Simulation summary

| Compound | Space group | Case | Functional | Remark | Substitution energy [eV] |
|---|---|---|---|---|---|
| NbS₇SeTa₃ | #156 | point defect Sb(Se), 1-in-4 replacement | r2SCAN+D3(BJ) | doubtful: the cells may differ in a second way, such as a distortion that only some of them made, so their differences needn't come from the stated change | 1.75 |